BaCaZn2Sn2 (Imm2)
functional: DFT-PBEsol
electronic DOS in a window of about ±0.4 eV centered on the Fermi energy: 0.326 states/eV per atom

Y₆Ir₃CoNi₂Zn₃ (Imm2, orthorhombic), -2.25% [001] uniaxial strain, lateral dimensions fixed
functional: DFT-r2SCAN
electronic DOS in a window of about ±0.4 eV centered on the Fermi energy: 0.620 states/eV per atom

Ca₃Au₂Zn₂Sb₄ (P-3m1, trigonal)
functional: DFT (LDA)
electronic DOS in a window of about ±0.4 eV centered on the Fermi energy: 0.133 states/eV per atom

NbMo₂Pt₂Al₆ (Cm, monoclinic)
functional: r2SCAN+SOC
electronic DOS in a window of about ±0.4 eV centered on the Fermi energy: 0.606 states/eV per atom